{"compound": "dehydrated surface of amorphous SiO2 bearing strained, exposed Si centers and 1.4 free OH groups per square nanometer", "system": "reaction SiMe3(NMe2) → SiMe3* + NMe2* (opening one of the surface's Si-O bonds; SiMe3(NMe2) = (dimethylamino)trimethylsilane), A = 1.45 nm² per cell", "method": "optB88-vdW//r²SCAN+rVV10", "remark": "r2SCAN+rVV10 missed its lab check on barriers; a lower path may exist; an unconfirmed saddle; one patch of a glass that a learned potential made; the slab has a lower form", "activation barrier (from the adsorbed state) [eV]": 0.92, "transition-state energy (relative to the separated reactants) [eV]": -1.03}
{"compound": "InGaZnO4 in the amorphous phase", "system": "O atom (bonded to 2 In and 2 Ga at 1.92 to 2.16 Å), defect-free quenched configuration #5", "method": "r²SCAN", "remark": "such values missed their lab check; a learned potential made the glass", "quadrupole coupling C_Q of ¹⁷O [MHz]": 2.50, "field-gradient asymmetry η": 0.29}
{"compound": "AlN, layered hexagonal, buckling suppressed by constraint, Y dopant on 16.7% of cation sites", "system": "epitaxially strained to the (0001) plane of the wurtzite phase at -2% biaxial strain, single Al40Y8N48 SQS", "method": "r²SCAN+rVV10", "remark": "not checked against measurements", "energy relative to the wurtzite film [meV per formula unit]": 534.5}
{"compound": "Si(100)-(2×1):F with one F per dimer atom", "system": "etch step (*Si)2(*SiF)SiF + F2(g) → (*Si)(*SiF)SiF2 + *SiF (F2 breaking the Si-Si back bond; biaxially strained by +2%), simulation cell of 1.23 nm²", "method": "HSE06-D3(BJ)//r²SCAN+rVV10", "remark": "its k-points omit Γ, so the gap may be too wide", "calculated gap of the thin slab with its surface states (before the step) [eV]": 1.85, "highest occupied level of the slab (before the step, relative to vacuum) [eV]": -7.24, "lowest unoccupied level of the slab (before the step, relative to vacuum) [eV]": -5.39, "calculated gap of the thin slab with its surface states (after the step, with any gaseous product gone) [eV]": 2.05, "highest occupied level of the slab (after the step, with any gaseous product gone, relative to vacuum) [eV]": -7.39, "lowest unoccupied level of the slab (after the step, with any gaseous product gone, relative to vacuum) [eV]": -5.34}
{"compound": "amorphous HfO2 with 6.7 OH per nm²", "system": "methoxo(methyl)bis(methylcyclopentadienyl)hafnium adsorbed on a full inhibitor layer of butanethiol (bound by BuSH + OH* → C4H9S* + H2O; 3.3 per nm²), less one molecule per cell,, 1.19 nm² cell", "method": "transition-state theory on optB88-vdW//r²SCAN+rVV10", "remark": "not checked against measurements; one patch of a glass that a learned potential made; with estimated vibrations", "Arrhenius activation energy of molecular desorption (250 °C) [eV]": 1.09, "log10 of the rate constant of molecular desorption in s⁻¹ (150 °C)": 5.8, "log10 of the rate constant of molecular desorption in s⁻¹ (250 °C)": 8.3, "log10 of the rate constant of molecular desorption in s⁻¹ (350 °C)": 9.9}
{"compound": "non-crystalline Al2O3 with 7.2 surface OH groups per square nanometer", "system": "reaction O-H* + MoCl5 → O-MoCl4* + HCl at a full inhibitor layer of trichloro(propyl)silane (bound by Si(nPr)Cl3 + H* → SiC3H7Cl2* + HCl; 2.7 per nm²), less one molecule per cell,, A = 1.11 nm² per cell", "method": "r²SCAN+rVV10", "remark": "one patch of a glass that a learned potential made; the slab has a lower form", "Bader charge of the reacting O atom at the transition state [e]": -1.26, "Bader charge of the reacting H atom at the transition state [e]": 0.50, "Bader charge of the reacting Mo atom at the transition state [e]": 2.21, "Bader charge of the reacting Cl atom at the transition state [e]": -0.52}
{"compound": "interstitial O in amorphous In-Ga-Zn oxide (In:Ga:Zn = 2:1:1)", "system": "at a site where it rests at charge 0 as a peroxide ion, with O bonded to Ga at 1.87 Å, In at 2.22 Å, and O bonded to Zn at 2.12 Å, In at 2.13 Å, In at 2.50 Å", "method": "r²SCAN", "remark": "a learned potential made the glass; not checked against measurements, and a related check on crystals missed; the RPA puts such levels lower in energy; one site in one model; includes a lasting rearrangement of the glass", "transition level below conduction band (0/-2) [eV]": 0.84}
{"compound": "clean ruthenium (0001) surface", "system": "ordered monolayer of the alcohol C4H10O (R-OH → RO* + ½ H2, R = butyl), 3.97 molecules/nm², 1 per cell", "method": "optB88-vdW on rev-vdW-DF2 geometries", "remark": "not checked against measurements; noisy by about 0.05 eV", "work function of the uncoated surface [eV]": 5.32}
{"compound": "an isolated pair of neutral P and Ru atoms", "system": "lowest electronic state found, the interaction energy over the bare nuclei's repulsion", "method": "scalar-relativistic r²SCAN", "remark": "not checked against measurements", "screening function (0.5 Å apart)": 0.0644, "screening function (0.6 Å apart)": 0.0442, "screening function (0.7 Å apart)": 0.0314, "screening function (0.8 Å apart)": 0.0224, "screening function (0.9 Å apart)": 0.0156, "screening function (1 Å apart)": 0.0105}
{"compound": "pristine Mo(110)", "system": "reaction CHO2* → H* + CO2 at a full inhibitor layer of HCOOH (bound by HCOOH → CHO2* + ½ H2; 7.2 per nm²), A = 1.54 nm² per cell", "method": "optB88-vdW//r²SCAN+rVV10", "remark": "r2SCAN+rVV10 missed its lab check on layers' densities and losses", "reaction energy (to the adsorbed products) [eV]": 0.86, "reaction energy (to the separated products) [eV]": 1.93, "desorption energy of the gaseous product [eV]": 1.08}
{"compound": "splitting of chemisorbed SiBrI2 into adsorbed SiBrI and an iodine adatom on Si-terminated NbSi2(10-12)", "method": "rev-vdW-DF2", "remark": "not checked against measurements", "reaction energy (each species adsorbed separately) [eV]": -0.53}
{"compound": "bilayer of H-WSTe (Te-W-S from the bottom) on WSe2 sliding from AbA BcB to AbA CaC stacking", "system": "stacking sequence read from the bottom up, capital letters denote anions, lattice-matched by strain", "method": "rev-vdW-DF2", "remark": "not checked against measurements; sensitive to the choice of valence shells", "interlayer binding energy (in AbA CaC stacking) [meV/Å²]": 23.11, "sliding barrier (out of AbA CaC stacking) [meV per unit cell]": 19.84, "sliding barrier per area (out of AbA CaC stacking) [meV/Å²]": 2.076, "sliding barrier (out of AbA BcB stacking) [meV per unit cell]": 11.75, "peak interlayer shear stress (out of AbA CaC stacking) [MPa]": 516}
{"compound": "beta-Si3N4", "system": "complex of C substituting for Si and the H interstitial, spin-polarized, total moment 1 μB at charge state -2 and 0 μB at charge state -3, not the lowest-energy structure but a metastable one at charge state -3", "method": "HSE06", "remark": "it has rearranged away from the named sites; one charge is never the lowest (negative U); such energies were too low in their lab check", "vertical photoionization energy (electron release from charge -3) [eV]": 3.27, "vertical emission energy if radiative (hole capture at charge -3) [eV]": 2.50}